First-principles data

Within r²SCAN+rVV10, polar orthorhombic (Pca21) ZrO2 with Al on 6.25% of the cation sites and compensating vacancies on 1.56% of the O sites ((001) film at -3% biaxial strain, one quasi-random Zr30Al2O63 cell) is found to have an effective coordination number of Al of 5.3, a mean bond length of Al of 1.904 Å, an effective coordination number of Zr of 6.7, a mean bond length of Zr of 2.120 Å, an effective coordination number of O of 3.3 and a mean bond length of O of 2.102 Å.
Within r²SCAN+rVV10, wurtzite AlN with Gd on 33.3% of the cation sites (stress-free, one quasi-random Al32Gd16N48 cell) is found to have an effective coordination number of Al of 3.9, a mean bond length of Al of 1.924 Å, an effective coordination number of Gd of 4.0, a mean bond length of Gd of 2.258 Å, an effective coordination number of N of 3.3 and a mean bond length of N of 1.966 Å.
Within r²SCAN+rVV10, polar o-Hf₀.₅Zr₀.₅O₂ co-doped on the cation sublattice with Al (6.25%) and W (3.12%) (stress-free, one quasi-random Zr15Hf14Al2WO64 cell) is found to have an effective coordination number of Al of 5.7, a mean bond length of Al of 1.962 Å, an effective coordination number of Hf of 6.6, a mean bond length of Hf of 2.123 Å, an effective coordination number of Zr of 6.6 and a mean bond length of Zr of 2.138 Å.
wurtzite AlN with Ga on 8.33% of the cation sites (stress-free, one quasi-random Al44Ga4N48 cell) was studied in r²SCAN+rVV10, where its effective coordination number of Al equals 4.0, its mean bond length of Al equals 1.889 Å, its effective coordination number of Ga equals 4.0, its mean bond length of Ga equals 1.941 Å, its effective coordination number of N equals 4.0 and its mean bond length of N equals 1.893 Å.
rutile TiO2 with 2 Al for Ti and 2 Cl for O in 8 formula units (lowest arrangement found, stress-free, space group Cm) was studied in r²SCAN+rVV10 (remark: not checked against measurements), where its effective coordination number of Al equals 4.8, its largest displacement of Al from its ideal site equals 0.36 Å, its largest displacement of O from its ideal site equals 0.29 Å and its largest displacement of Cl from its ideal site equals 0.09 Å.
Within r²SCAN+rVV10, cubic zinc-blende Al₀.₆₇Sc₀.₃₃N with 2.08% of the cations substituted by La (stress-free, one quasi-random Al31Sc16LaN48 cell) is found to have an effective coordination number of Al of 4.0, a mean bond length of Al of 1.914 Å, an effective coordination number of Sc of 4.0, a mean bond length of Sc of 2.075 Å, an effective coordination number of La of 4.0 and a mean bond length of La of 2.305 Å.
NaCl-type AlN with zinc substituting for 18.8% of the cations and charge-balancing vacancies at 6.25% of the nitrogen positions (stress-free, one quasi-random Al39Zn9N45 cell) was studied in r²SCAN+rVV10, where its effective coordination number of Al equals 5.5, its mean bond length of Al equals 2.011 Å, its effective coordination number of Zn equals 5.1, its mean bond length of Zn equals 2.097 Å, its effective coordination number of N equals 5.7 and its mean bond length of N equals 2.021 Å.
Within r²SCAN+rVV10, (Al, Ta)-codoped t-HfO₂ (P42/nmc) with dopants on 3.12% and 3.12% of cation sites, respectively (stress-free, one quasi-random Hf30AlTaO64 cell) (remark: the tetragonal cell is distorted, and is tetragonal only on average) is found to have an effective coordination number of Al of 4.0, a mean bond length of Al of 1.814 Å, an effective coordination number of Hf of 6.4, a mean bond length of Hf of 2.122 Å, an effective coordination number of Ta of 5.4 and a mean bond length of Ta of 1.976 Å.